Calculated properties

* Co2Mn5 (space group C2/c): GGA-PBEsol compression modulus 311 GPa
* ordered Sn0.2Si0.8 (space group C2/c), substitutional As on the Si site (AsSi) (site 2 of 4), site fraction 1/24: LDA (remark: doubtful: it includes the strain energy of another functional's geometry) substitutional energy 0.14 eV